DFT results

ZnBe$_{2}$Ni in Fm-3m was studied in r2SCAN meta-GGA, where its magnetic moment equals 0.00 μ_B/atom.
Within r2SCAN+D4, As$_{5}$Te$_{7}$I in Cm is found to have an electron density-of-states effective mass of 0.48 m_0, a minimum CB to CB+1 separation ΔE$_{min}$ around the CBM of 0.06 eV, a lightest principal electron mass of 0.12 m_0, an electron effective mass in the heaviest direction of 0.78 m_0, a vertical energy gap from the conduction band edge to the next band up of 0.55 eV and a hole DOS mass of 1.41 m_0.